Simulation summary

rev-vdW-DF2 predicts that Zn substituting for one Ti atom at a depth of 1.1 Å in Si/Ti-terminated Ti5Si3(0001) (Zn shifts off the site during geometry optimization) has a height of the zinc atom over the uppermost atoms of the pristine surface of -0.04 Å, a Zn displacement from the ideal lattice site of 1.09 Å, a minimum Zn–Si interatomic distance of 2.37 Å, a minimum Zn–Ti interatomic distance of 2.86 Å, a Bader charge of the zinc atom of -0.10 e and a maximum host-atom displacement of 0.13 Å.